Computed values

At the r2SCAN+rVV10 level, ordered AlTe₀.₅Se₀.₅ (space group C2) (remark: doubtful: it includes the strain energy of another functional's geometry) shows an E_mix (ref. AlTe and AlSe, both Fm3̄m) of 18.27 meV per atom. According to r2SCAN+rVV10, Al3Te2Se (space group C2/m) (remark: doubtful: it includes the strain energy of another functional's geometry) has an E_mix (ref. AlTe and AlSe, both Fm3̄m) of 15.70 meV per atom.